Simulation summary

Compound, Symmetry, Method, Largest atomic moment [μB], Magnetisation [T], Size of the spin polarisation at Fermi level [%], Lead of parallel spins over the best other order [meV per magnetic atom]
Be18ScHf17NbTe18, Pmm2, r2SCAN, 1.41, 0.00, 0.00, -33